triclinic Pb4Mg4Te3SSe4 (space group P1) by r2SCAN meta-GGA -> enthalpy of formation -0.90 eV atom⁻¹
monoclinic SnHgCu2SeTe3 (space group Cm), S at the Se position (S_Se), 1 out of 4 by GAM -> N(E) within ~0.4 eV of E_F 0.146 states/eV per atom
orthorhombic AlTl2F5 (space group Cmcm), Hg at the Tl position (Hg_Tl), 1 out of 8 by DFT (PBEsol) -> net magnetic moment of the simulation cell (spin only) 1 Bohr magnetons, largest local spin magnetic moment μ_spin 0.388 Bohr magnetons
Nb2W5 (space group R-3m), (0001) surface, 12.9 Å film by HSE06 hybrid DFT -> calculated bandgap 0.00 eV
orthorhombic Ag6Ni12NbTi11 (space group Amm2) by DFT (PBEsol) -> a-axis length 8.850 Å, b-axis lattice constant 9.709 Å, lattice parameter c 9.698 Å
chalcopyrite CdGeP2 (space group I-42d), Pd substituting for Ge, 25% Pd by r2SCAN meta-GGA -> lattice parameter c 10.94 Å, ⟨d⟩ from the doped site to its 4 NNs 2.315 Å, ΔV/V (per-atom volumes) -0.621 %
BeHg3Te4 (space group I-42m), Cd substituting for Hg (site 2 of 2), 1 in 12 by CAM-B3LYP -> calculated largest eigenvalue gap in the neighborhood of the Fermi level 3.143 eV, calculated HOMO-LUMO energy gap ΔE_HL 3.143 eV
Ga6AsN5 (space group P31m) by PET-MAD-S 1.6 (machine-learned potential) -> isotropic shear modulus μ (Hill approximation) 88.72 GPa, VRH Young's modulus 224.1 GPa, ω_max(Γ) of the simulation cell 651.6 1/cm, energy of mixing ΔE_mix (reference states: GaN and GaAs, both in space group P63mc) 167.4 meV per atom, ν_H 0.263, empirically estimated Vickers hardness 13.40 GPa
LiH3Se2O6 (space group Pc) by HSE06 hybrid DFT -> calculated largest eigenvalue gap in the neighborhood of the Fermi level 6.000 eV, calculated HOMO-LUMO energy gap ΔE_HL 6.000 eV [observed: optical gap = 4.9 eV (single crystal, 298 K, approximate value, optical absorption edge)]
monoclinic Pb3S2Te (space group C2/c), (010)-oriented surface, thickness t = 6.5 Å by MACE-MPA-0 (machine-learned potential) -> surface energy γ 0.32 J m⁻²
tetragonal Ni8Nb (space group I4/mmm), (100)-oriented surface, thickness t = 3.7 Å by DFT (PBEsol) -> work function 4.77 eV
rhombohedral AuNi2PtSc4 (space group R-3m) by PET-OMat-S (machine-learned potential) -> enthalpy of formation -0.75 eV atom⁻¹